Calculated properties

B2 Be5 F16 (C2, #5) | r2SCAN | formation enthalpy -3.31 eV/atom
F1 I1 Sr1 (P4/nmm, #129) | PBE0 | formation enthalpy -3.04 eV/atom
ThCr2Si2-type LuIr$_{2}$Si$_{2}$ (I4/mmm, #139) | r2SCAN | formation enthalpy -1.12 eV/atom
Ag1 Cs1 Sm2 Te4 (Cmcm, #63), non-spin-polarized | PBE | formation enthalpy -1.17 eV/atom
Cl6 Cs2 In1 Rb1 (R3, #146) | r²SCAN+rVV10 | formation enthalpy -2.01 eV/atom
Mn4 N8 Th3 Y1 (P4/mmm, #123) | r2SCAN | formation enthalpy -1.38 eV/atom
glaserite-type Rb$_{1.5}$Na$_{0.5}$RuO$_{4}$ | r2SCAN | formation enthalpy -1.47 eV/atom
O2 Pt1 Rb2 (Immm, #71), non-spin-polarized | r2SCAN | formation enthalpy -1.15 eV/atom
Co1 Eu1 O2 (P4/mmm, #123) | r2SCAN | formation enthalpy -2.13 eV/atom
La7 Ni3 (P6$_{3}$mc, #186) | PBE | formation enthalpy -0.23 eV/atom
As3 Ba1 Pd5 (Cmcm, #63) | r2SCAN | formation enthalpy -0.68 eV/atom
As4 Hf1 K4 Mn2 (I$\bar{4}$2m, #121) | r²SCAN+rVV10 | formation enthalpy -0.71 eV/atom
NbPtAl (Pnma) | r2SCAN | formation enthalpy -0.76 eV/atom
Cu1 Ni4 Si2 Zn1 (P4/mmm, #123) | r2SCAN | formation enthalpy -0.35 eV/atom
Ni2 Te2 Zr1 (P$\bar{4}$m2, #115), non-spin-polarized | r2SCAN | formation enthalpy -0.60 eV/atom
Au1 I1 S2 (C2/m, #12) | r²SCAN+rVV10 | formation enthalpy 0.01 eV/atom
Bi2 Mn1 Sc1 (Pmma, #51) | r2SCAN | formation enthalpy -0.36 eV/atom
fluoborite (Mg$_{3}$(BO$_{3}$)F$_{3}$) | r²SCAN+rVV10 | formation enthalpy -3.38 eV/atom
CeLu2WO6 (R3) | r2SCAN | formation enthalpy -3.11 eV/atom
K1 Sm1 Te2 (R$\bar{3}$m, #166) | PBE | formation enthalpy -1.42 eV/atom
Br3 In1 Tl2 (Cmcm, #63) | r²SCAN+rVV10 | formation enthalpy -0.87 eV/atom
Mn2BiSb (P-3m1) | r2SCAN | formation enthalpy -0.13 eV/atom
Ag2 Ba1 S4 Sn1 (I222, #23) | r²SCAN+rVV10 | formation enthalpy -0.93 eV/atom
Cs5Co2O6(O3) (P1) | r²SCAN+U | formation enthalpy -1.19 eV/atom
MnPdF6 (R-3) | r2SCAN | formation enthalpy -2.22 eV/atom
Mg3 N4 W1 (Cmcm, #63) | PBEsol | formation enthalpy -0.91 eV/atom
Cs2ReCl6 (Fm-3m) | r2SCAN | formation enthalpy -1.66 eV/atom
Mn1 Si1 Sm1 (P4/nmm, #129) | r2SCAN | formation enthalpy -0.65 eV/atom
Na1 O3 Rb1 Si1 (C2/m, #12) | r2SCAN | formation enthalpy -2.46 eV/atom
Bi2 F17 Fe3 Na2 (P$\bar{1}$, #2) | r²SCAN+rVV10 | formation enthalpy -2.68 eV/atom
K2SnSb2Te6 (P-31m) | r2SCAN | formation enthalpy -0.47 eV/atom
Li3Lu3Sn2Ge (P-62m), no spin | r2SCAN | formation enthalpy -0.67 eV/atom